{"formula": "CdHgS2", "sg": "I-42d", "case": "(110) slab, 6.2 Å thin film", "xc": "TASK", "ionization energy [eV]": 5.9}